Simulation summary

Formula, Symmetry, Functional, Remark, Net moment [μB/atom]
K2LiAsF6, Pmmn, r²SCAN, -, 0.00
Mn3MoN4, P3m1, r²SCAN, -, 0.00
orthorhombic CaO4Se, Ima2, r²SCAN, -, 0.00
orthorhombic P5Ti2V3, Cmcm, r²SCAN+rVV10, -, 0.00
monoclinic AsScSe2V, P2/c, r²SCAN+rVV10, -, 0.00
tetragonal Mg2O4Ta, I41/amd, r²SCAN, the magnetic order is undecided, 0.00
LiAl(CO3)2, R-3, r²SCAN, -, 0.00
monoclinic CoIn2MnO6, Pm, r²SCAN+U, the magnetic order is undecided, 0.40
hexagonal Ca2Sn, P63/mmc, r²SCAN, -, 0.00
CsAuBr3, C2/m, r²SCAN+rVV10, -, 0.00
Ta3Al3Bi4, I-43d, r²SCAN+rVV10, -, 0.17
monoclinic CoO3Sb, Pc, r²SCAN+U+rVV10, -, 0.00